DFT results

formula  case  functional  remark  log10 P_rxn (per collision, T = 100 °C, high-pressure limit)  log10 P_rxn (per collision, T = 200 °C, high-pressure limit)  log10 P_rxn (per collision, T = 300 °C, high-pressure limit)  log10 P_rxn (per collision, T = 400 °C, high-pressure limit)
the gas-phase reaction MoOF4 + Si(OCH3)(OSiH3)3 → MoO(OSi(OSiH3)3)F3 + CH3F  second reactant: a molecular model of a methoxy group; surface modeled: silica  transition-state theory with Eckart tunneling on ωB97M-V//ωB97X-D3(BJ)  not checked against measurements  -32.8  -27.2  -23.5  -20.9